First-principles data

Compound & Space group & Case & Method & Remark & Result \\
\hline
ordered K1.25Li0.75O & P-43m & - & r2SCAN+D3(BJ) & doubtful: it includes the strain energy of another functional's geometry & formation enthalpy -1.2 eV/atom \\
GaAl5PAs5 & P3m1 & - & SevenNet-l3i5 (machine-learned potential) & - & average volume per atom 23 Å^3/atom \\
Ga4SbAsBi2 & I-4 & - & HSE06 & - & average volume per atom 29 Å^3/atom \\
Pb2Sn3HgS6 & Cm & - & SevenNet-l3i5 (machine-learned potential) & - & lowest optical phonon frequency at Γ (imaginary shown as negative) 24.84 cm^-1 \\
ordered Mg0.25Hg0.75S0.5Te0.5 & Pm & - & r2SCAN & without LO-TO splitting & highest Γ-point phonon frequency 344 cm^-1 \\
Zn3CdO2Se2 & C2 & - & PBEsol & - & bulk elastic modulus 90 GPa \\
ordered Mg0.5Zn0.5RbF3 & Fm-3m & - & LDA & - & theoretical bandgap energy 5.7 eV \\
NbMoIr2Al4 & P-4m2 & - & LDA & - & formation enthalpy -0.4 eV/atom \\
CaMgZnAl & F-43m & at p = 1.5 GPa & WC & - & lowest optical phonon frequency at Γ (imaginary shown as negative) 141.6 cm^-1 \\
ordered Mg2.5Cd0.5Pt2Au & I4/mmm & at p = 10 GPa & OFR2 & - & average volume per atom 15 Å^3/atom \\
CsRb2AgF4 & Imm2 & - & PBEsol & - & direction-averaged optical dielectric constant 2.545; long-wavelength index of refraction (isotropic average) 1.595 \\
ordered Ba0.25Sr0.75NiSi & I4mm & - & MACE-MPA-0 (machine-learned potential) & - & average volume per atom 24 Å^3/atom \\